HSE06 on r2SCAN geometries predicts that an In atom (bonded to 5 O; 3.96 Å from the defect) at an O vacancy (charge +2; the missing O was bonded to 1 In and 2 Ga; nearest metals Ga at 1.7 Å, In at 2.4 Å, Ga at 2.9 Å, Ga at 3.0 Å and In at 3.4 Å) in amorphous In-Ga-Zn oxide (In:Ga:Zn = 3:2:1) (remark: such values missed their lab check, which had only other elements; a learned potential made the glass; includes a lasting rearrangement of the glass) has a C_Q (e²qQ/h) of ¹¹⁵In of -197 MHz. HSE06 on r2SCAN geometries gives an In atom (bonded to 5 O; 3.04 Å from the defect) at interstitial H (charge +1; as a hydroxyl; nearest metals In at 2.5 Å, In at 2.6 Å, Zn at 2.7 Å, In at 2.8 Å and Zn at 2.9 Å) in In-Zn-O in the amorphous phase (In:Zn at. ratio 2:1) (remark: such values missed their lab check, which had only other elements; a learned potential made the glass; the sign means little, as η is near 1) a C_Q (e²qQ/h) of ¹¹⁵In of -120 MHz. HSE06 on r2SCAN geometries gives an In atom (with a share of the trapped electrons; neighbours O at 2.07, 2.17, 2.21 and 2.59 Å; nearest metal In at 2.76 Å; 4.67 Å from the defect) at interstitial H (charge -1; as a hydroxyl; nearest metals Ga at 2.5 Å, In at 2.5 Å, In at 2.9 Å, In at 2.9 Å and Ga at 2.9 Å) in In-Ga-O in the amorphous phase (In:Ga at. ratio 2:1) (remark: such values missed their lab check, which had only other elements; a learned potential made the glass; metals trap two of the electrons, and in HSE06 such forms are almost never as stable as charge +1; includes a lasting rearrangement of the glass) a C_Q (e²qQ/h) of ¹¹⁵In of -392 MHz and an electric-field-gradient (EFG) asymmetry η of 0.59. DFT (r2SCAN) predicts that an In atom (bonded to 5 O and 1 H; to 5 O without the defect; 2.01 Å from the defect) at an O vacancy holding one H (charge -1; as H on metal; the missing O was bonded to 1 In and 2 Ga; nearest metals In at 1.8 Å, Ga at 1.8 Å, Ga at 2.4 Å, Zn at 2.8 Å and In at 2.9 Å) in amorphous In-Ga-Zn oxide (In:Ga:Zn = 2:3:1) (remark: such values missed their lab check, which had only other elements; a learned potential made the glass; metals trap two of the electrons, and in HSE06 such forms are almost never as stable as charge +1) has a C_Q (e²qQ/h) of ¹¹⁵In of 112 MHz and an electric-field-gradient (EFG) asymmetry η of 0.51. HSE06 on r2SCAN geometries gives an In atom (neighbours O at 2.11, 2.14, 2.15, 2.20, 2.24 and 2.30 Å; nearest metal Ga at 2.96 Å; 3.69 Å from the defect) at interstitial H (charge +1; as a hydroxyl; nearest metals In at 2.7 Å, In at 2.7 Å, In at 2.8 Å, In at 2.9 Å and In at 3.0 Å) in In-Ga-O in the amorphous phase (In:Ga at. ratio 3:1) (remark: such values missed their lab check, which had only other elements; a learned potential made the glass; includes a lasting rearrangement of the glass) a C_Q (e²qQ/h) of ¹¹⁵In of 186 MHz and an electric-field-gradient (EFG) asymmetry η of 0.22. HSE06 on r2SCAN geometries predicts that an In atom (bonded to 4 O; 2.59 Å from the defect) at interstitial H (charge -1; as a hydroxyl; nearest metals Ga at 2.3 Å, In at 2.6 Å, In at 2.7 Å, Ga at 2.7 Å and Ga at 2.7 Å) in In-Ga-O in the amorphous phase (In:Ga at. ratio 1:1) (remark: such values missed their lab check, which had only other elements; a learned potential made the glass; metals trap two of the electrons, and in HSE06 such forms are almost never as stable as charge +1; includes a lasting rearrangement of the glass) has a C_Q (e²qQ/h) of ¹¹⁵In of -187 MHz. DFT (r2SCAN) gives an In atom (bonded to 5 O; 3.67 Å from the defect) at an O vacancy (charge +2; the missing O was bonded to 1 In, 1 Ga and 1 Zn; nearest metals Ga at 1.8 Å, Zn at 2.1 Å, In at 2.4 Å, Zn at 3.3 Å and In at 3.4 Å) in amorphous indium gallium zinc oxide with an atomic ratio of In:Ga:Zn = 5:1:3 (remark: such values missed their lab check, which had only other elements; a learned potential made the glass) a C_Q (e²qQ/h) of ¹¹⁵In of -231 MHz and an electric-field-gradient (EFG) asymmetry η of 0.65. LAK on r2SCAN geometries gives an In atom (with a share of the trapped electrons; neighbours O at 2.08, 2.15 and 2.16 Å; nearest metal In at 2.83 Å; 4.87 Å from the defect) at interstitial H (charge -1; as a hydroxyl; nearest metals Zn at 2.4 Å, In at 2.7 Å, In at 2.8 Å, In at 2.8 Å and Ga at 3.4 Å) in amorphous indium gallium zinc oxide with an atomic ratio of In:Ga:Zn = 4:2:3 (remark: such values missed their lab check, which had only other elements; a learned potential made the glass; it may ionize in a larger cell; metals trap two of the electrons, and in HSE06 such forms are almost never as stable as charge +1; includes a lasting rearrangement of the glass) a C_Q (e²qQ/h) of ¹¹⁵In of 285 MHz and an electric-field-gradient (EFG) asymmetry η of 0.84.